Simulation summary

Calculations on Sc2PoS2 in Immm with r²SCAN+rVV10 shifted to the HSE06 gap yield a calculated absorption onset relative to the band gap of 0.65 eV, a direct absorption edge (α = 10 μm⁻¹) of 1.92 eV, an α$_{dir}$(589 nm) of 14 per μm and an ideal solar conversion efficiency of a 0.5 micron thick PV cell without phonon-assisted absorption of 15.7 %.
With r²SCAN, we obtain for rhombohedral Pd$_{3}$PtIn$_{4}$ in R3, rhombohedral a resistivity–mean free path product along the worst axis of 16.8 ×10⁻¹⁶ Ω m².
Calculations on CaNi2P4 in Fddd with r²SCAN yield a formation energy from the elements of -0.7 eV per atom.
With r²SCAN, we obtain for YNiAs in P-6m2 an intraband plasma frequency of 3.93 eV, a Fermi-surface rms average of v$_{F}$ of 4.73 ×10⁵ m/s, a λ × ρ$_{0}$ of 16.3 ×10⁻¹⁶ Ω m², a smallest intraband plasma frequency of 3.76 eV, a Drude plasma energy (maximum over directions) of 4.02 eV and a ρλ product along the best axis of 15.5 ×10⁻¹⁶ Ω m².
Calculations on HgH4TeO6 in Pna21 with r²SCAN+rVV10 yield an electron occupation of the 5p subshell per tellurium atom of 1.3, a band center ε_5p − E$_{VBM}$ of occupied Te states of -5.76 eV, an electron occupation of the 2p subshell per oxygen atom of 5.0 and a band center ε_2p − E$_{VBM}$ of occupied O states of -2.74 eV.
Calculations on Cs2MgI2Br2 in I4/mmm with r²SCAN+rVV10 yield an in-plane (ab) electron effective mass of 0.40 mₑ and an electron effective mass along the c axis of 2.4 mₑ.
Calculations on orthorhombic NaNiNpS$_{3}$ in Cmcm, orthorhombic with r²SCAN yield a Ni–S nearest-neighbor distance of 2.27 Å, a Np–S nearest-neighbor distance of 2.71 Å and a Na–S nearest-neighbor distance of 3.00 Å.
Calculations on orthorhombic La$_{4}$ZnTe$_{3}$ in Cmmm, orthorhombic with r²SCAN+rVV10 yield a B$_{0}$ of 56 GPa.
With r²SCAN, we obtain for monoclinic Ca$_{2}$YbRuO$_{6}$ in P2$_{1}$/c, monoclinic a valence-band separation E$_{v1}$ − E$_{v2}$ within the VBM spin channel of 0.10 eV.
With r²SCAN, we obtain for Sc8CoCu2 in C2/m a net spin moment of 0.1 μ_B/atom.
Calculations on La6Pd2Au in Immm with r²SCAN yield a Bader volume averaged over La sites of 29.0 Å^3, a Bader volume averaged over Pd sites of 28.3 Å^3 and a Bader volume averaged over Au sites of 38.9 Å^3.
Calculations on orthorhombic Cs$_{2}$LiAlAs$_{2}$ in Ibam, orthorhombic with r²SCAN with spin–orbit coupling yield a spin splitting of the valence band of 0.00 meV, a valence-band spin-splitting coefficient α of 0.00 eV Å, a spin splitting Δ$_{CB}$ of 0.00 meV and a spin-splitting coefficient α for conduction electrons of 0.00 eV Å.